Computed values

a-Ga-Zn-O (cation ratio Ga:Zn = 2:1), Zn atom (neighbours O at 2.03, 2.03, 2.05, 2.06 and 2.11 Å; nearest metal Ga at 2.77 Å; 2.63 Å from the defect) at interstitial H (charge +1; as a hydroxyl; nearest metals Ga at 2.4 Å, Zn at 2.5 Å, Zn at 2.6 Å, Ga at 2.7 Å and Ga at 3.0 Å) by r2SCAN (remark: not checked against measurements; a learned potential made the glass; includes a lasting rearrangement of the glass; without the cell's charged background, about 0.2 eV higher per unit of positive charge; with the core hole its sign may differ) → initial-state ΔBE(Zn 1s) vs. the Zn mean in the defect-free film -0.32 eV, defect-induced initial-state shift in the Zn 1s binding energy of the same atom -0.49 eV
(001)-(2×1) surface of Ge, clean away from the reaction site, reaction F* + H* → HF(g) (recombinative desorption) at facing atoms of two dimer rows (Ge-F and Sn-H), 2.56 nm² simulation cell by transition-state theory on r²SCAN+rVV10 (remark: this method missed its lab check on barriers) → log10[k(300 °C)/s⁻¹] 0.9, log10[k(400 °C)/s⁻¹] 2.7, log10[k(500 °C)/s⁻¹] 4.1
NH* → H* + N* on Rh(100) by optB88-vdW//rev-vdW-DF2 (remark: the same calculation in rev-vdW-DF2 missed its lab check) → Ea from the adsorbed reactant 1.43 eV
dimerized Ge(100)-(2×1) slab with one Ge–SH and one Ge–H bond per dimer (all Ge–SH on the same side of the row), band of the antisymmetric C-H stretch of CH3 bonded to N (the lower in wavenumber of 2 such; 9 modes per cell) at the reacting site after the step S-H* + Hf(NMe2)4 → S-Hf(NMe2)3* + HNMe2, slab model with a cell area of 1.3 nm² by PBEsol (remark: the product may have lower forms) → intensity-weighted centroid of the harmonic frequencies 2922 1/cm
a shorted capacitor of polar (Pca21) Hf0.5Zr0.5O2 (111) between Rh(111) electrodes, 6 cation planes thick, ordered alloy, fcc Rh strained to fit the film, abrupt single-domain model, polarization counted from cubic fluorite, with 1/2 O added for each outermost cation at its top interface, polarized toward the top interface by PBEsol on r²SCAN+rVV10 geometries (remark: the same calculation in HSE06 missed its lab check) → electron injection barrier at the electrode from which the polarization points away 1.90 eV, φBn at the interface where P points from the film into the electrode 2.48 eV, hole barrier height for polarization directed away from the interface 2.13 eV, Φp (P pointing toward the interface) 1.56 eV
amorphous InGaZnO4 with 6.9 OH per nm², band of the O-H stretch of hydrogen-bonded OH bonded to Al and In (one mode per cell) at the reacting site before the step O-AlCl2* + H2O → O-AlCl(OH)* + HCl (earlier: AlCl3 monomer binds at O-H and loses Cl as HCl), 1.2 nm² cell by PBEsol (remark: such values missed their lab check in r2SCAN+rVV10; one small patch, and a learned potential made the glass) → vibrational frequency in the harmonic approximation 2655 1/cm
the gas-phase oxidative addition Rh(CH2CHCH2)(CO)2 + CH4 → RhH(CH2CHCH2)(CH3)(CO)2 by CCSD(T)//ωB97X-D3(BJ) (remark: the same calculation in ωB97M-V missed its lab check on activation energies; its basis overbinds saddles with such heavy atoms, so the barrier is probably too low) → H(TS) − H(separated reactants) at 298 K on the singlet (S = 0) surface 150.2 kJ/mol
reaction Cu(iPr-amd)* → Cu* + iPr-amd* on Al/Cu-terminated η2-CuAl(001) (axes b < c < a), iPr-amd: N,N'-diisopropylacetamidinate by r²SCAN+rVV10//rev-vdW-DF2 (remark: this method puts whole depositions too far uphill) → reaction energy E_rxn, non-interacting separate adsorbates 0.00 eV
monoclinic zirconium dioxide in No. 14, germanium–carbon complex (Ge_Zr–C_O), charge +1, spin 1/2, on the O site with 4 Zr at a mean 2.21 Å, about C1 symmetry, nucleus: O with 1 C at 1.41 Å and 3 Zr at 2.15 to 2.43 Å, 1.41 Å from the atom with the most spin by HSE06 (remark: this charge is never the stable one) → principal component of A(¹⁷O) with the smallest absolute value 5.84 MHz, oxygen-17 hyperfine interaction tensor eigenvalue with the middle absolute value 8.09 MHz, ¹⁷O principal hyperfine coupling constant (largest in magnitude) -58.6 MHz, core-polarization contribution to the ¹⁷O isotropic hyperfine coupling constant 17.1 MHz
MgZnSe2 in P-4m2, Re on Mg's site, an ordered alloy by HSE06 (remark: a charge may not be stable; a further charge may be stable) → most positive stable charge 3 e
an extra La atom in amorphous W2C, relaxed from the largest voids, mean over sites by r2SCAN (remark: this method missed its lab check; a learned potential made the glass; other atoms move most in some hops; some hops don't start from their lowest state; single hops understate the barrier to diffusion) → minimum single-hop barrier 3.44 eV, E_sol(TS) of the lowest-barrier hop, ref. bulk La 5.82 eV
CdS:I (wurtzite, P6₃mc) with I replacing 2.78% of the S atoms (5.5×10²⁰ cm⁻³), neutral dopants in a periodic supercell, lattice constants fixed at the undoped r2SCAN+rVV10 values, without SOC by LAK on r²SCAN geometries (remark: not checked against measurements) → change in VBM energy due to doping, with the host atom cores as reference -0.019 eV, VBM spectral weight 96 %, atom-projected weight of I at the valence band edge EV 0.8 %, CBM shift upon doping, with host-core alignment -0.008 eV, remaining spectral weight at the bottom of the conduction band 99 %, CBM weight on I 0.8 %
a-In-Zn-O (cation ratio In:Zn = 2:1), 13 O atoms (those within 4 Å of the defect) at an O vacancy holding one H (charge -1; as H on metal; the missing O was bonded to 4 In; nearest metals In at 2.0 Å, In at 2.2 Å, In at 2.3 Å, In at 2.6 Å and Zn at 3.5 Å) by r2SCAN (remark: not checked against measurements; a learned potential made the glass; it may ionize in a larger cell; metals trap two of the electrons, and in HSE06 such forms are almost never as stable as charge +1; without the cell's charged background, about 0.2 eV higher per unit of positive charge) → average O 1s XPS binding-energy shift (initial-state approximation, referenced to the same atoms without the defect) -0.07 eV
InP(110) surface carrying 24.5 adsorbed oxygen atoms per nm², with no adsorbates beforehand, reaction O(g) → O(surface), in-plane supercell area: 1.47 nm2 by RPBE//r²SCAN+rVV10 (remark: r2SCAN+rVV10 missed its lab check on metals; a rebuilt layer, which a real surface needn't reach) → mean differential reaction energy over the range from zero to this coverage -5.38 eV
C on O's site with added H near the interface of amorphous Al2O3 on amorphous InGaZnO4, 0.1 Å into the amorphous InGaZnO4 from interface 2 by TASK (remark: one site in one model; a metastable level in HSE06; the glass itself may hold the carrier; its depth differs with its charge; the same calculation in HSE06 missed its lab check) → ε(0/-1) − E_VBM, a-InGaZnO₄ 1.74 eV
wurtzite GaN in P63mc, Pt on Ga's site, charge -1, 2 unpaired electrons, no free-carrier scattering, 1e20 defects/cm³, averaged over directions by HSE06 (partly with r²SCAN force constants) + T-matrix and Boltzmann transport (remark: the same calculation in r2SCAN missed its lab check on dopants that give free carriers; the defect's scattering is probably a little low; leaves out scattering by the defect's spin or reorientation) → κL (300 K, boundary MFP 20 nm) 15.6 W m⁻¹ K⁻¹, κL (300 K, boundary MFP 100 nm) 30.6 W m⁻¹ K⁻¹, κL (300 K, boundary MFP 1000 nm) 44.6 W m⁻¹ K⁻¹
amorphous phase of In-Ga-Zn-O with 1:4:1 cation stoichiometry, O atom (bonded to 1 In and 2 Ga; 3.49 Å from the defect) at an O vacancy (charge 0; the missing O was bonded to 3 Ga; nearest metals Ga at 1.5 Å, Ga at 1.6 Å, Ga at 2.6 Å, Ga at 3.5 Å and Zn at 3.5 Å) by LAK on r²SCAN geometries (remark: such values missed their lab check; a learned potential made the glass) → ¹⁷O quadrupole coupling constant (C_Q) 4.95 MHz
4H-SiC in P63mc, H on C's site, 4H polytype, quasi-cubic (k) C site, charge -1, H relaxed off the site, no free-carrier scattering, 1e20 defects/cm³, 300 K, relaxation-time approximation by HSE06 (partly with r²SCAN force constants) + T-matrix and Boltzmann transport (remark: the same calculation in r2SCAN missed its lab check on dopants that give free carriers; the defect's scattering is probably a little low; from a small supercell, whose images affect the defect strongly; rough, as an atom is too loosely held to be harmonic) → ν at 50% cumulative κL 6.3 THz, phonon MFP at 50% thermal conductivity accumulation 52 nm
H interstitial near the interface between Al₂O₃ and In-terminated InP(001), 6.1 Å into the InP from interface 2, the lower cation-terminated (001) face of InP against Al2O3, bonded to 1 P at charge +1, bonded to 1 In at charge -1 by HSE06 (remark: one site in one model; shallow levels aren't counted; its depth differs with its charge) → equilibrium charge state with EF = E_VBM of InP 1 e, charge state with the lowest formation energy for EF at the CBM of InP -1 e
a shorted capacitor of polar (Pca21) ZrO2 (001) between Ti-ended TiN(111) electrodes, 8 cation planes thick, rock-salt TiN strained to fit the film, abrupt single-domain model, polarization counted from cubic fluorite, with 1/2 N added for each outermost cation at its top interface, polarized away from the top interface, at the interface that the polarization points away from by r²SCAN+rVV10 (remark: not checked against measurements) → greatest out-of-plane protrusion of the film's O atoms past its interfacial cation layer 1.68 Å
amorphous In-Ga-Zn oxide (In:Ga:Zn = 1:3:2), Zn atom (with a share of the trapped electrons; neighbours O at 1.97, 1.98 and 2.19 Å; nearest metal In at 2.62 Å; 2.77 Å from the defect) at interstitial H (charge -1; as a hydroxyl; nearest metals Zn at 2.4 Å, Ga at 2.4 Å, In at 2.7 Å, Zn at 2.8 Å and Zn at 2.8 Å) by r2SCAN (remark: not checked against measurements; a learned potential made the glass; metals trap two of the electrons, and in HSE06 such forms are almost never as stable as charge +1; without the cell's charged background, about 0.2 eV higher per unit of positive charge; with the core hole its sign may differ) → initial-state ΔBE(Zn 1s) vs. the Zn mean in the defect-free film 0.66 eV, defect-induced initial-state shift in the Zn 1s binding energy of the same atom 0.48 eV
a-Ga-Zn-O (cation ratio Ga:Zn = 1:2), O atom (neighbours Ga at 1.85 Å (which has 4 O), Zn at 1.94 Å (4 O), Zn at 1.94 Å (4 O), Zn at 2.32 Å (3 O); 2.58 Å from the defect) at an O vacancy holding one H (charge -1; as H on metal; the missing O was bonded to 1 Ga and 2 Zn; nearest metals Zn at 1.5 Å, Ga at 1.6 Å, Zn at 1.9 Å, Ga at 3.2 Å and Zn at 3.2 Å) by LAK on r²SCAN geometries (remark: such values missed their lab check; a learned potential made the glass; metals trap two of the electrons, and in HSE06 such forms are almost never as stable as charge +1) → ¹⁷O quadrupole coupling constant (C_Q) 3.52 MHz, asymmetry ηQ of the quadrupole coupling tensor 0.54
the Nb vacancy on Nb/Si-terminated C40 NbSi2(11-20), ideal cut, lowest-energy termination by PBEsol (remark: the same calculation in r2SCAN missed its lab check on pure metals' adatoms; a lower path may exist; may not be converged with the cell's size; this ideal face wouldn't be stable in equilibrium) → migration energy along [001] 3.74 eV, Arrhenius activation energy for diffusion (formation + migration) in direction [001], stoichiometric material at 300 °C 4.12 eV, barrier height for migration crosswise to [001] 2.23 eV, Ea of diffusion ⊥ [001], formation energy included, stoichiometric crystal at 300 °C 2.61 eV
rocksalt Al₀.₇₅Sc₀.₂₅N co-doped with 8.33% Ti on the cation sublattice and 8.33% C on the anion sublattice, stress-free, Al₃₂Sc₁₂Ti₄C₄N₄₄ SQS supercell, one configuration by HSE06 on r²SCAN+rVV10 geometries (remark: not checked against measurements) → VBM relative to wurtzite, aligned at the anions 0.67 eV, LUMO level relative to the wurtzite phase's LUMO, aligned at the anions -1.06 eV
F-terminated α-Al₂O₃(0001) (10.2 F/nm²), reaction Al* + 3 F* + NMe3(g) → Al vacancy + AlF3(NMe3)(g) at a top Al atom (originally bonded to 3 F and 3 O), surface: rebuilt, cell area: 1.37 nm² by RPBE//r²SCAN+rVV10 (remark: not checked against measurements; the surface has many rebuilt forms, and lower ones may exist) → total reaction energy per atom removed 1.27 eV
TaN (tantalum mononitride) in No. 187, freestanding (0001) thin film (t = 0.72 nm), 5 atomic layers, Ta-terminated on both sides, ordered H adlayer of 6.7 atoms/nm² on the top surface by r2SCAN (remark: magnetic here, unlike the bulk, perhaps spuriously; functionals differ widely on its moments; not relaxed again in its lowest spin state; another spin state competes) → largest local magnetic moment on any atom 0.17 Bohr magnetons, lowest signed atom-resolved magnetic moment (positive along the largest moment) 0.00 Bohr magnetons, signed sum of atomic magnetic moments in the 11-atom cell 0.35 Bohr magnetons
gaseous IrH(CO)4, name: tetracarbonylhydridoiridium by G0W0@ωB97X-D3(BJ)//ωB97X-D3(BJ) (remark: not checked against measurements) → BE of occupied level 1 (levels counted from the highest, degeneracies grouped) 9.0 eV, BE of occupied level 2 (levels counted from the highest, degeneracies grouped) 10.9 eV, BE of occupied level 3 (levels counted from the highest, degeneracies grouped) 11.9 eV, BE of occupied level 4 (levels counted from the highest, degeneracies grouped) 16.0 eV, BE of occupied level 5 (levels counted from the highest, degeneracies grouped) 16.3 eV, BE of occupied level 6 (levels counted from the highest, degeneracies grouped) 16.7 eV
the aqueous oxidation of the Si-Si bond of Si(OH)-Si at a corner of a ten-atom cage cut from silicon and capped with H, as on a (111) face (a cluster model of silicon) by ClO⁻, 3 further explicit waters, etchant at 1 mol/L, an alternative to the lowest path found, multistep oxidation by ωB97M-V/C-PCM//B3LYP-D4 (remark: this method missed its lab check; only the oxidant's O transfer was searched, and its Cl transfer may be much faster) → free energy of activation ΔG_act (25 °C, max. rise from reactants or any prior minimum) 49.5 kJ/mol
ordered Ga₀.₁₂₅Al₀.₈₇₅N in No. 8, substitutional lithium on the aluminum site, ordered compound, not a random alloy, Wyckoff site 2a, 4 × N at d_avg = 1.90 Å by HSE06 (remark: a lower state may be missing) → ZPL position for electron capture by a center of charge -1 3.49 eV, reorganisation energy λ for electron capture by a centre of charge -1 0.80 eV, mean phonon energy of the q → q − 1 electron-capture transition with q = -1 76 meV, Huang–Rhys factor (lower bound) for electron capture in the -1 charge state 10.5, configuration-coordinate crossing-point barrier for electron capture by the -1 charge state 2.27 eV, PL peak position for radiative electron capture by the -1 charge state 2.69 eV
clean C54 TiSi₂(001) surface, N atom (bonded to 2 C and Zr) of intact adsorbed Zr(NMe2)4, areal coverage of 0.64 per square nanometer by r²SCAN ΔSCF on r²SCAN+rVV10 geometries (remark: its lab check passed, but had no case like this; the thin slab distorts; the surface is metastable, as it has a lower form; a bond of the surface opens; the hole is probably overscreened in this small cell; a charge-transfer final state, so the main line may lie higher) → N 1s core-level binding energy relative to EF (calibrated against one experimental peak) 398.24 eV
interstitial In in densified vitreous SiO₂, in charge state +2, EF = (E_VBM + E_CBM)/2, averaged over the most favourable site per cell by PBEsol on r²SCAN geometries (remark: not checked against measurements; the glass is a bond-switching model) → incorporation energy with respect to bulk In 3.36 eV, E_sol vs. isolated In atom 0.64 eV
SiO₂ (amorphous, densified), reaction Si-O + NH3 → Si-NH2 + H-O of one molecule with one Si-O bond, one representative site, d(Si–O) = 1.62 Å, ∠Si–O–Si = 125°, attacked Si bound to 4 O, leaving O to 2 Si by PBE0-D3(BJ) on r²SCAN+rVV10 geometries (remark: barely checked against measurements; the glass is a bond-switching model; other bonds change too; probably about 0.2 eV too low, to judge by coupled cluster on molecules; includes the molecule's move from another atom, where it may react more easily; a higher saddle may lie on the way) → ETS − E(lowest state of the molecule beside the bond) 1.66 eV